The (0 1 0) surface of TaW2Mo intermetallic [Cmm2] (11.3 Å thick layer) was studied in GGA-PBEsol, where its DOS within ~0.2 eV of EF equals 0.672 states/eV per atom. Within r2SCAN+D4, alpha-CdSO4(1 0 0) surface (13.1 Å thick layer) (remark: doubtful: it includes the strain energy of another functional's geometry) is found to have a surface formation energy of 0.58 J m-2. hexagonal ZnTiO3(11-20) surface (10.1 Å thick layer) was studied in GGA-PBEsol, where its conduction band minimum below the vacuum level equals 4.45 eV. A neutral As vacancy in CsSr2AsCl2 [P-6m2] (24-atom cell) was studied in GGA-PBEsol (remark: doubtful: the moment doesn't fit the electron count, so bands are partly filled on this k-mesh), where its total spin magnetic moment of the cell equals 0.778 μB and its max. atomic spin moment ms equals 0.030 μB. Within GGA-PBE, Al incorporated on the Sn sublattice in Mn2HgSn intermetallic [Pmmm] (site fraction 1/8) is found to have a DOS within ~0.4 eV of EF of 0.663 states/eV per atom, a total spin magnetic moment of the cell of 0.000 μB and a max. atomic spin moment ms of 3.485 μB. ordered AlP0.5As0.5(11-20) surface [R3m] (11.9 Å thick layer) was studied in MACE-MPA-0 (machine-learned potential), where its surface formation energy equals 0.71 J m-2. Within LDA, the neutral Sc vacancy (site 2 of 2) in yttrium scandium nitride YSc4N5 [C2/m] (30-atom simulation cell, with respect to the elemental phases) (remark: doubtful: it includes the strain energy of another functional's geometry) is found to have an energy of formation of 9.89 eV. Within PBE+D3(BJ), ordered Ti0.75Zr0.25S2 [P2/m] is found to have a DOS within ~0.4 eV of EF of 0.180 states/eV per atom.